DFT-r2SCAN run on AsKO7P2 (No. 14) finished: energy of formation = -2.11 eV/atom
DFT-r2SCAN run on Al7Ti (No. 123) finished: energy of formation = -0.17 eV/atom
r2SCAN+rVV10 run on PrRbSe4 (No. 140) finished: energy of formation = -1.38 eV/atom
DFT-PBEsol run on CuOPbSe (No. 129) finished: energy of formation = -0.61 eV/atom